ordered GeSe0.25S0.75 (space group No. 8); vdW-DF (remark: doubtful: it includes the strain energy of another functional's geometry); mixing enthalpy with respect to P3m1 GeS and P3m1 GeSe: 3.675 meV/atom